formula, symmetry, system, theory, remark, result
W, "Im-3m, no. 229", "ordered alloy formed by replacing 1 out of every 16 W atoms with Ag, W15Ag cell in Pm-3m, no net charge, uniaxial-stress tension in [100], other stress components zero", r2SCAN meta-GGA, -, E_strain at tensile strain ε = 15% 241.8 meV per atom; E_strain at tensile strain ε = 16.3% 269.4 meV per atom; E_strain at tensile strain ε = 17.5% 295.5 meV per atom; E_strain at tensile strain ε = 18.1% 308.4 meV per atom; E_strain at tensile strain ε = 18.8% 321.1 meV per atom; E_strain at tensile strain ε = 20% 344.0 meV per atom
CoAl, "Pm-3m, no. 221", "tensile loading in the [100] direction, uniaxial stress state", r2SCAN meta-GGA, "run without spin, though a magnetic state lies lower at the highest stress; past the first instability in r2SCAN", E_strain at tensile strain ε = 42.5% 567.5 meV per atom; E_strain at tensile strain ε = 45% 624.9 meV per atom; E_strain at tensile strain ε = 47.5% 684.8 meV per atom; E_strain at tensile strain ε = 50% 746.7 meV per atom; E_strain at tensile strain ε = 52.5% 810.4 meV per atom; E_strain at tensile strain ε = 55% 875.5 meV per atom